Within r2SCAN meta-GGA, an O vacancy near the interface of SiO2 on the polar faces of 4H-SiC (1.2 Å into the amorphous SiO2 from interface 2, the C face, (000-1), of 4H-SiC against SiO2, total charge 0, reaction: Si-Si + H2O → Si-OH + H-Si) (remark: one path at one site in one model; the top is that of the reactants' approach, before the bond breaks; the bond breaks after this top; only H's modes are counted, with one too many at the saddle; not checked against measurements) is found to have a ZPE correction to Ea,fwd with ordinary hydrogen (protium) of 0.000 eV, a zero-point energy correction to the forward activation energy, with deuterium of 0.000 eV, a ΔZPE‡_rev (H) of 0.064 eV, a change in reverse barrier height due to zero-point energy, D case of 0.045 eV, a zero-point energy of the products minus that of the reactants, with hydrogen of -0.064 eV and a reaction ZPE change, products minus reactants, with D of -0.046 eV.